Calculated properties

Formula; Space group; Case; Method; Remark; Surface energy [J/m2]; experimental value
Ruddlesden-Popper barium orthostannate; -; (001) surface, slab thickness = 6.6 Å; LDA; -; 0.64; -
SrPtIn2; Cmcm; (001) surface, slab thickness = 11.8 Å; MACE-MPA-0 (machine-learned potential); -; 0.74; -
Ca2PdCd; Amm2; (010) surface, 4.2 Å film; PET-OMat-S (machine-learned potential); -; 0.52; -
LiYAlSi2; Imm2; (100) surface, slab thickness = 8.1 Å; PBE; -; 0.98; -
B2AsSb; R3m; (11-20) surface, slab thickness = 8.9 Å; WC; -; 1.37; -
LiFeP; P4/nmm; (100) surface, slab thickness = 3.7 Å; PBEsol; doubtful: it includes the strain energy of another functional's geometry; 1.77; -
Be3ZnS2Se2; R3m; (11-20) surface, slab thickness = 3.6 Å; PBEsol; -; 0.36; -
TlGaPAs; P3m1; (11-20) surface, slab thickness = 4.1 Å; PBEsol; -; 0.34; -
NaBiS2; R-3m; (11-20) surface, 4.0 Å film; r2SCAN; doubtful: it includes the strain energy of another functional's geometry; 0.31; -
ZrOSe; P4/nmm; (100) surface, slab thickness = 7.3 Å; PET-OMat-S (machine-learned potential); -; 0.82; -
4H-Ag; P63/mmc; (0001) surface, 4.7 Å film; SCC-DFTB (tight binding); -; 1.04; Ag (Fm-3m): mean surface energy = 1.14 J/m²
cesium hexafluoroniobate; R-3; (11-20) surface, slab thickness = 8.0 Å; PET-MAD-S 1.6 (machine-learned potential); -; 0.13; -
In6P3Sb2As; Cm; (010) surface, 13.0 Å film; PW91; doubtful: it includes the strain energy of another functional's geometry; 0.40; -
lanthanum yttrium oxide; P3m1; (11-20) surface, slab thickness = 7.6 Å; SevenNet-0 (machine-learned potential); -; 0.94; -
TiMo; Cmme; (010) surface, slab thickness = 9.1 Å; EAM (force field); -; 1.75; -
In3Al2As4Sb; Cm; (010) surface, slab thickness = 8.5 Å; PBE; doubtful: it includes the strain energy of another functional's geometry; 0.48; -
Co3Fe; Pm-3m; (111) surface, slab thickness = 6.0 Å; PBEsol; -; 2.51; -
In3As2Sb; P3m1; (11-20) surface, slab thickness = 8.8 Å; PBE+D3; doubtful: it includes the strain energy of another functional's geometry; 0.52; -
magnesium germanium nitride; R-3m; (11-20) surface, slab thickness = 5.9 Å; PET-OMat-S (machine-learned potential); -; 1.60; -
FeMoSi2; P2_1; (001) surface, slab thickness = 9.4 Å; PBE; doubtful: it includes the strain energy of another functional's geometry; 2.37; -
Re3N; P-6m2; (11-20) surface, slab thickness = 5.6 Å; PBEsol; -; 3.96; -
indium antimonide; -; (110) surface, slab thickness = 9.3 Å; PET-OMAD-S+D3(BJ) (machine-learned potential); -; 0.64; -
Ni2GeSi; Pmn2_1; (100) surface, slab thickness = 5.0 Å; PBE; doubtful: it includes the strain energy of another functional's geometry; 1.60; -
AlGaAs2; Cm; (010) surface, slab thickness = 4.0 Å; PET-MAD-S 1.6+D3(BJ) (machine-learned potential); -; 0.73; -
GaAl3O6; R-3; (11-20) surface, slab thickness = 7.3 Å; PBEsol; -; 1.71; -
orthorhombic lanthanum scandate; -; (001) surface, slab thickness = 5.6 Å; MACE-MPA-0+D3(BJ) (machine-learned potential); -; 1.45; -
WCrSi4; C2/m; (100) surface, slab thickness = 11.5 Å; r2SCAN; doubtful; 2.50; -
SnSi4C2Ge3; Cm; (010) surface, slab thickness = 7.3 Å; PET-OMAD-S (machine-learned potential); -; 1.19; -
Y2AlSi2; Immm; (100) surface, slab thickness = 6.1 Å; r2SCAN; doubtful: it includes the strain energy of another functional's geometry; 1.50; -
rutile iridium oxide; -; (001) surface, slab thickness = 7.9 Å; LDA; -; 3.34; -
NbSiC2; P63mc; (10-10) surface, 11.0 Å film; r2SCAN; -; 1.51; -
L10 PdHg; -; (110) surface, slab thickness = 10.6 Å; LDA; -; 1.21; -